Formula & Symmetry & Functional & Remark & Top optical phonon [cm-1] \\
\hline
TaAsSe & P4/nmm & DFT (r2SCAN) & without LO-TO splitting & 248 \\